Calculated properties

| crystal | symmetry | system | theory | remark | result |
|---|---|---|---|---|---|
| elementary step C₂H₅* → CH₃* + CH₂* over Al/Cu-terminated CuAl₂(101) (θ phase) | - | - | harmonic transition-state theory on RPBE//rev-vdW-DF2 | - | decadic logarithm of the forward rate coefficient in s⁻¹ at 200 °C -8.2; decadic logarithm of the forward rate coefficient in s⁻¹ at 300 °C -4.4; decadic logarithm of the forward rate coefficient in s⁻¹ at 400 °C -1.8; 300 °C reverse rate constant per site at unit coverages, log10(k/s⁻¹) -0.7 |
| tetragonal SrTiO3 | I4/mcm | Al on Ti's site next to interstitial H, charge +1, spin 1/2, about C1 symmetry, nucleus: Al with 6 O at 1.85 to 2.06 Å and 1 H at 2.06 Å, part of the defect, 1.89 Å from the atom with the most spin | HSE06 | some of the distortion may be the host's own | ²⁷Al quadrupolar coupling constant 4.74 MHz; ηQ 0.51; atomic spin population (Voronoi partitioning) -0.011 electrons; s contribution to the site's PAW-sphere spin magnetisation -0.003 electrons; site-projected net spin of p character (PAW sphere) -0.005 electrons; d contribution to the site's PAW-sphere spin magnetisation -0.003 electrons |
| gas-phase protolysis Co(EtCp)2 + HCl → Co(EtCp)Cl + EtCpH | - | EtCpH: 1-ethylcyclopentadiene | transition-state theory with Eckart tunneling on PW6B95-D3(BJ)//ωB97X-D3(BJ) | the same calculation in ωB97M-V missed its lab check on rates; part of the path wasn't followed, so the barrier may be higher; needs a change of spin, so may be far slower | log10 of the high-pressure-limit rate constant (cm³ molecule⁻¹ s⁻¹) at 100 °C on the quartet surface -20.8; log10 of the high-pressure-limit rate constant (cm³ molecule⁻¹ s⁻¹) at 200 °C on the quartet surface -19.1; log10 of the high-pressure-limit rate constant (cm³ molecule⁻¹ s⁻¹) at 300 °C on the quartet surface -17.9; log10 of the high-pressure-limit rate constant (cm³ molecule⁻¹ s⁻¹) at 400 °C on the quartet surface -17.1 |
| cleavage of CC(O)CHC(C)O* into CCCHC(C)O* and O* on Al/Cu-terminated η2-CuAl(001) (setting with b shortest and a longest) | - | - | rev-vdW-DF2 | not checked against measurements; the surface itself rearranges | reaction energy E_rxn, non-interacting separate adsorbates -0.87 eV |
| pristine aluminum (111) substrate | - | O atom (in C6MoO5; bonded to C; one of 5 alike) of reacted Mo(CO)6 (split into C6MoO5 (on Al) and O (on Al)), coverage 0.91 per nm² | r2SCAN+rVV10 | other products may be lower | bond length d(O-C) 1.15 angstrom; height relative to the topmost heavy atom of the surface before adsorption 3.4 angstrom |
| amorphous In-Ga-Zn oxide (In:Ga:Zn = 1:2:1) | - | Ga atom (bonded to 5 O; to 4 O without the defect; 2.64 Å from the defect) at interstitial H (charge -1; as a hydroxyl; nearest metals Zn at 2.5 Å, Ga at 2.5 Å, Ga at 2.6 Å, Zn at 2.9 Å and Ga at 3.1 Å) | HSE06 on r2SCAN geometries | such values missed their lab check; a learned potential made the glass; it may ionize in a larger cell; metals trap two of the electrons, and in HSE06 such forms are almost never as stable as charge +1; includes a lasting rearrangement of the glass | ⁷¹Ga NMR quadrupolar coupling parameter C_Q 8.2 MHz |
| bilayer of GaSe-type GaInS2 (S-Ga-In-S from the bottom) on PtSe2 sliding from AbC AbbA to AbC BccB stacking | - | sites lettered from the bottom, anions in capitals, strained to a common lattice | rev-vdW-DF2 | not checked against measurements; sensitive to the choice of valence shells | interlayer binding energy (in AbC AbbA stacking) 17.64 meV/Å²; ΔE_slide out of AbC AbbA stacking 25.81 meV per unit cell; areal sliding barrier from AbC AbbA stacking 2.150 meV Å⁻²; interlayer sliding barrier for sliding away from AbC BccB stacking 12.43 meV per unit cell; peak interlayer shear stress (out of AbC AbbA stacking) 498 MPa |
| 4H-silicon carbide | - | molybdenum-on-silicon substitution, 4H polytype, charge -1, spin 3/2, on the quasi-cubic site of Si, about Cs symmetry, nucleus: Mo with 4 C at 2.05 to 2.09 Å, part of the defect and with the most spin | HSE06 | not checked against measurements | CQ(⁹⁵Mo) 7.59 MHz; ηQ 0.39 |
| O vacancy at the 180° domain boundary on the (010) plane in polar Pca2₁ HfO₂ | - | with the tetragonal pattern reversed and the polar layers in register, which is locally Pbca, at -2% biaxial strain across the polar axis, charge 0, defect at (0.25, 0.75, 0.25) of the non-polar parent's cell, 3-fold O site, one defect per 52 Å² of wall, wall moving with oxygen crossing the cation plane | PBEsol on r2SCAN+rVV10 geometries | not checked against measurements | migration barrier for the domain-wall step through the defect, easier direction 0.606 eV; Eb (wall step through the defect, harder direction) 0.684 eV; maximum cumulative energy rise as the domain wall passes the defect, easier direction 0.789 eV; overall barrier to wall passage through the defect, higher-barrier direction 0.807 eV; activation energy for motion of an equal area of pristine domain wall 0.724 eV |
| glassy Ga₂O₃ | - | O atom (bonded to 3 Ga at 1.86 to 1.93 Å) (the 2nd highest in coupling of 3 such), defect-free, quenched sample 5 | r2SCAN | such values missed their lab check; a learned potential made the glass | C_Q(¹⁷O) 5.43 MHz; asymmetry parameter η of the electric field gradient tensor 0.51 |
| wurtzite gallium(III) nitride | P6₃mc, No. 186 | calcium-on-gallium substitution neighboring an indium-on-gallium substitution, charge +1, spin 1, about Cs symmetry, nucleus: Ga with 4 N at 1.93 to 1.95 Å, 4.67 Å from the atom with the most spin, mean of 2 alike | HSE06 | the isotropic part lacks core polarization | ⁶⁹Ga principal hyperfine coupling constant (smallest in magnitude) -2.30 MHz; ⁶⁹Ga principal hyperfine coupling constant (second largest in magnitude) -7.08 MHz; principal value of A(⁶⁹Ga) with the greatest magnitude -7.22 MHz |
| intermediate in the aqueous cleavage of the Si-Br bond of Si(SiH3)3-Br (a cluster model of silicon after a halogen's etch) by HF2⁻ | - | 6 further explicit waters, etchant at 1 mol/L, associative path; at this point: adduct | B3LYP-D4/C-PCM | - | Si–Br_LG distance (LG: leaving group) 2.879 angstrom; Si-F bond length (entering group) 1.746 angstrom; angle between the newly formed bond and the leaving-group bond 180 ° |